Formula	Case	Theory	Remark	Result
reduced-density amorphous InGaZnO₄ (ρ = 5.24 g cm⁻³)	O atom (neighbours Zn at 1.95 Å (which has 4 O), Zn at 1.95 Å (4 O), In at 2.16 Å (5 O), In at 2.29 Å (4 O); 4.57 Å from the defect) at an O vacancy holding one H (charge 0; as H on metal; the missing O was bonded to 1 In, 1 Ga and 1 Zn; nearest metals Zn at 1.9 Å, In at 2.3 Å, Ga at 3.2 Å, In at 3.7 Å and In at 3.8 Å)	LAK on r²SCAN geometries	a learned potential made the glass; it may ionize in a larger cell; this form is never the stable one in HSE06	net s spin on the atom (in its PAW sphere) 0.010 electrons; net p spin on the atom (in its PAW sphere) 0.008 electrons
amorphous InGaO_x (In/Ga = 1/5)	O atom (neighbours Ga at 1.89 Å (which has 3 O), Ga at 1.92 Å (4 O), In at 2.24 Å (6 O); 2.03 Å from the defect) at an O vacancy holding one H (charge 0; as H on metal; the missing O was bonded to 3 Ga; nearest metals Ga at 1.6 Å, Ga at 1.9 Å, Ga at 2.3 Å, Ga at 3.4 Å and Ga at 3.6 Å)	DFT (r2SCAN)	a learned potential made the glass; this form is never the stable one in HSE06	net s spin on the atom (in its PAW sphere) 0.007 electrons; net p spin on the atom (in its PAW sphere) 0.067 electrons
amorphous GaZnO_x (Ga/Zn = 1/1)	O atom (neighbours Ga at 1.82 Å (which has 3 O), Ga at 1.83 Å (4 O), Zn at 1.96 Å (4 O); 3.1 Å from the defect) at an O vacancy (charge +1; the missing O was bonded to 2 Ga and 1 Zn; nearest metals Ga at 1.9 Å, Ga at 1.9 Å, Ga at 3.5 Å, Ga at 3.6 Å and Zn at 3.6 Å)	LAK on r²SCAN geometries	a learned potential made the glass; the structure isn't a minimum in HSE06; this form is never the stable one in HSE06	net s spin on the atom (in its PAW sphere) 0.004 electrons; net p spin on the atom (in its PAW sphere) 0.055 electrons
amorphous In-Ga-Zn-O (In:Ga:Zn = 2:1:3)	Zn atom (neighbours O at 1.92, 1.98, 2.01 and 2.04 Å; H at 1.70 Å; nearest metal Ga at 3.03 Å; 1.7 Å from the defect) at interstitial H (charge 0; as H on metal; nearest metals Zn at 1.7 Å, In at 2.0 Å, Zn at 2.8 Å, Zn at 2.9 Å and Zn at 3.0 Å)	LAK on r²SCAN geometries	a learned potential made the glass; the structure isn't a minimum in HSE06; this form is never the stable one in HSE06	net s spin on the atom (in its PAW sphere) -0.014 electrons; net p spin on the atom (in its PAW sphere) -0.009 electrons; net d spin on the atom (in its PAW sphere) 0.090 electrons
amorphous In-Ga-Zn-O (In:Ga:Zn = 1:2:1)	Ga atom (neighbours O at 1.94, 1.94, 2.00 and 2.09 Å; nearest metal Zn at 2.90 Å; 1.97 Å from the defect) with the most spin in its sphere at an O vacancy holding two H (charge +1; as H2; the missing O was bonded to 1 In, 1 Ga and 1 Zn; nearest metals Ga at 2.0 Å, Zn at 2.0 Å, In at 2.9 Å, Ga at 3.1 Å and Ga at 3.2 Å)	LAK on r²SCAN geometries	a learned potential made the glass; this form is never the stable one in HSE06	net s spin on the atom (in its PAW sphere) 0.107 electrons; net p spin on the atom (in its PAW sphere) 0.104 electrons; net d spin on the atom (in its PAW sphere) 0.006 electrons
Ga₂O₃ in the amorphous phase	Ga atom (neighbours O at 1.83, 1.85, 1.92 and 1.97 Å; nearest metal Ga at 2.85 Å; 4.82 Å from the defect) at an O vacancy holding one H (charge 0; as H on metal; the missing O was bonded to 3 Ga; nearest metals Ga at 1.9 Å, Ga at 2.0 Å, Ga at 2.4 Å, Ga at 3.4 Å and Ga at 3.6 Å)	DFT (r2SCAN)	a learned potential made the glass; it may ionize in a larger cell; this form is never the stable one in HSE06	net s spin on the atom (in its PAW sphere) 0.021 electrons; net p spin on the atom (in its PAW sphere) 0.006 electrons; net d spin on the atom (in its PAW sphere) 0.001 electrons
amorphous GaZnO_x (Ga/Zn = 5/1)	O atom (neighbours Ga at 1.90 Å (which has 6 O), Ga at 1.93 Å (5 O), Ga at 2.10 Å (6 O), Zn at 2.13 Å (4 O); 2.58 Å from the defect) at interstitial H (charge 0; as H on metal; nearest metals Zn at 1.8 Å, Zn at 2.3 Å, Ga at 2.5 Å, Ga at 2.9 Å and Ga at 3.1 Å)	HSE06 on r²SCAN geometries	a learned potential made the glass; this form is never the stable one in HSE06	net s spin on the atom (in its PAW sphere) 0.002 electrons; net p spin on the atom (in its PAW sphere) 0.054 electrons
amorphous In-Zn oxide (In:Zn = 1:2)	In atom (neighbours O at 2.08, 2.09, 2.17, 2.23 and 2.28 Å; nearest metal Zn at 3.08 Å; 2.8 Å from the defect) at interstitial H (charge 0; as H on metal; nearest metals Zn at 1.7 Å, Zn at 1.8 Å, In at 2.8 Å, Zn at 2.9 Å and Zn at 3.3 Å)	DFT (r2SCAN)	a learned potential made the glass; the structure isn't a minimum in HSE06; this form is never the stable one in HSE06	net s spin on the atom (in its PAW sphere) -0.001 electrons; net p spin on the atom (in its PAW sphere) -0.002 electrons; net d spin on the atom (in its PAW sphere) -0.001 electrons
amorphous InGaO_x (In/Ga = 1/2)	O atom (neighbours Ga at 1.83 Å (which has 4 O), In at 2.09 Å (5 O), In at 2.23 Å (6 O); 2.51 Å from the defect) at an O vacancy holding two H (charge +1; as H2; the missing O was bonded to 4 Ga; nearest metals Ga at 1.9 Å, Ga at 2.2 Å, Ga at 2.3 Å, Ga at 2.3 Å and Ga at 3.3 Å)	DFT (r2SCAN)	a learned potential made the glass; this form is never the stable one in HSE06	net s spin on the atom (in its PAW sphere) 0.006 electrons; net p spin on the atom (in its PAW sphere) 0.043 electrons
amorphous In-Ga-Zn-O (In:Ga:Zn = 1:3:2)	In atom (neighbours O at 2.06, 2.07, 2.14, 2.16 and 2.34 Å; nearest metal In at 3.34 Å; 3.65 Å from the defect) at an O vacancy holding one H (charge 0; as H on metal; the missing O was bonded to 2 Ga and 1 Zn; nearest metals Ga at 1.7 Å, Zn at 1.9 Å, Ga at 1.9 Å, Ga at 2.9 Å and Zn at 3.5 Å)	DFT (r2SCAN)	a learned potential made the glass; this form is never the stable one in HSE06	net s spin on the atom (in its PAW sphere) 0.002 electrons; net p spin on the atom (in its PAW sphere) 0.001 electrons; net d spin on the atom (in its PAW sphere) 0.000 electrons
amorphous In-Ga-Zn-O (In:Ga:Zn = 1:4:1)	Ga atom (neighbours O at 1.86, 1.87, 2.00 and 2.09 Å; nearest metal Ga at 3.01 Å; 1.81 Å from the defect) with the most spin in its sphere at an O vacancy (charge +1; the missing O was bonded to 3 Ga; nearest metals Ga at 1.8 Å, Ga at 2.0 Å, Ga at 2.2 Å, Ga at 3.1 Å and Zn at 3.1 Å)	DFT (r2SCAN)	a learned potential made the glass; it may ionize in a larger cell; this form is never the stable one in HSE06	net s spin on the atom (in its PAW sphere) 0.117 electrons; net p spin on the atom (in its PAW sphere) 0.079 electrons; net d spin on the atom (in its PAW sphere) 0.003 electrons
amorphous In-Ga-Zn-O (In:Ga:Zn = 1:1:2)	In atom (neighbours O at 2.14, 2.16, 2.18, 2.21, 2.22 and 2.44 Å; nearest metal In at 3.20 Å; 5.08 Å from the defect) at an O vacancy (charge +1; the missing O was bonded to 2 In and 2 Zn; nearest metals Zn at 1.7 Å, In at 2.3 Å, In at 2.8 Å, Zn at 3.1 Å and Ga at 3.1 Å)	HSE06 on r²SCAN geometries	a learned potential made the glass; it may ionize in a larger cell; this form is never the stable one in HSE06	net s spin on the atom (in its PAW sphere) 0.004 electrons; net p spin on the atom (in its PAW sphere) 0.001 electrons; net d spin on the atom (in its PAW sphere) 0.000 electrons
amorphous In-Ga-Zn oxide (In:Ga:Zn = 1:3:6)	Zn atom (neighbours O at 1.90, 2.13, 2.15 and 2.41 Å; nearest metal Ga at 2.72 Å; 1.62 Å from the defect) at an O vacancy (charge +1; the missing O was bonded to 1 Ga and 2 Zn; nearest metals Zn at 1.6 Å, Ga at 1.8 Å, Zn at 2.4 Å, Zn at 2.6 Å and Ga at 2.8 Å)	LAK on r²SCAN geometries	a learned potential made the glass; this form is never the stable one in HSE06	net s spin on the atom (in its PAW sphere) 0.045 electrons; net p spin on the atom (in its PAW sphere) 0.040 electrons; net d spin on the atom (in its PAW sphere) 0.012 electrons
amorphous In-Zn oxide (In:Zn = 1:1)	O atom (neighbours Zn at 1.93 Å (which has 4 O), In at 2.06 Å (3 O), In at 2.17 Å (5 O); 3.54 Å from the defect) at an O vacancy (charge +1; the missing O was bonded to 3 In; nearest metals In at 1.9 Å, In at 2.1 Å, In at 2.7 Å, Zn at 3.0 Å and Zn at 3.3 Å)	DFT (r2SCAN)	a learned potential made the glass; this form is never the stable one in HSE06	net s spin on the atom (in its PAW sphere) 0.003 electrons; net p spin on the atom (in its PAW sphere) 0.070 electrons
amorphous InGaO_x (In/Ga = 2/1)	In atom (neighbours O at 2.07, 2.11, 2.23, 2.26 and 2.30 Å; nearest metal Ga at 3.14 Å; 4.44 Å from the defect) at an O vacancy (charge +1; the missing O was bonded to 1 In and 2 Ga; nearest metals Ga at 2.0 Å, In at 2.1 Å, Ga at 2.6 Å, Ga at 2.9 Å and In at 3.6 Å)	LAK on r²SCAN geometries	a learned potential made the glass; the structure isn't a minimum in HSE06; it may ionize in a larger cell; this form is never the stable one in HSE06	net s spin on the atom (in its PAW sphere) 0.015 electrons; net p spin on the atom (in its PAW sphere) 0.005 electrons; net d spin on the atom (in its PAW sphere) 0.000 electrons
amorphous In-Ga-Zn-O (In:Ga:Zn = 5:1:6)	In atom (neighbours O at 2.14, 2.15, 2.16, 2.18, 2.20 and 2.33 Å; nearest metal Zn at 3.13 Å; 5.2 Å from the defect) at an O vacancy (charge +1; the missing O was bonded to 2 In and 2 Zn; nearest metals In at 2.0 Å, Zn at 2.0 Å, In at 2.5 Å, Zn at 2.7 Å and Zn at 3.1 Å)	HSE06 on r²SCAN geometries	a learned potential made the glass; it may ionize in a larger cell; this form is never the stable one in HSE06	net s spin on the atom (in its PAW sphere) 0.010 electrons; net p spin on the atom (in its PAW sphere) 0.006 electrons; net d spin on the atom (in its PAW sphere) 0.001 electrons
amorphous In-Ga-Zn-O (In:Ga:Zn = 3:2:1)	In atom (neighbours O at 2.06, 2.10, 2.12, 2.18, 2.28 and 2.43 Å; nearest metal Ga at 3.15 Å; 4.6 Å from the defect) at an O vacancy (charge +1; the missing O was bonded to 1 In and 2 Ga; nearest metals In at 2.1 Å, Ga at 2.2 Å, Ga at 2.4 Å, Ga at 3.2 Å and In at 3.8 Å)	DFT (r2SCAN)	a learned potential made the glass; this form is never the stable one in HSE06	net s spin on the atom (in its PAW sphere) 0.002 electrons; net p spin on the atom (in its PAW sphere) 0.001 electrons; net d spin on the atom (in its PAW sphere) 0.000 electrons
amorphous In-Ga-Zn-O (In:Ga:Zn = 2:3:1)	O atom (neighbours Ga at 1.85 Å (which has 5 O), Zn at 2.01 Å (5 O), In at 2.20 Å (5 O), In at 2.26 Å (6 O); 2.84 Å from the defect) at an O vacancy (charge +1; the missing O was bonded to 2 In and 2 Ga; nearest metals Ga at 1.9 Å, In at 2.0 Å, In at 2.6 Å, Ga at 2.7 Å and Zn at 3.0 Å)	HSE06 on r²SCAN geometries	a learned potential made the glass; this form is never the stable one in HSE06	net s spin on the atom (in its PAW sphere) 0.006 electrons; net p spin on the atom (in its PAW sphere) 0.055 electrons
amorphous InZnO_x (In/Zn = 1/3)	In atom (neighbours O at 2.12, 2.13, 2.21, 2.24 and 2.25 Å; nearest metal Zn at 2.90 Å; 4.15 Å from the defect) at an O vacancy (charge +1; the missing O was bonded to 1 In and 3 Zn; nearest metals Zn at 1.8 Å, Zn at 2.0 Å, Zn at 2.4 Å, In at 2.6 Å and Zn at 3.1 Å)	HSE06 on r²SCAN geometries	a learned potential made the glass; it may ionize in a larger cell; this form is never the stable one in HSE06	net s spin on the atom (in its PAW sphere) 0.003 electrons; net p spin on the atom (in its PAW sphere) 0.001 electrons; net d spin on the atom (in its PAW sphere) 0.000 electrons